Simulation summary

| Compound | Symmetry | System | Functional | Remark | ΔE$_{sub}$ [eV] |
|---|---|---|---|---|---|
| TiNbSi2As2 | P4mm | Mo substituting for Ti, 1 in 4 | AM05 | doubtful: it includes the strain energy of another functional's geometry | 0.79 |
| monoclinic Ca$_{2}$LaO$_{6}$Ru | Pc | sodium at the calcium position (NaCa) (6-fold site), site fraction 1/8 | SevenNet-l3i5 (machine-learned potential) | not the ground state | 3.02 |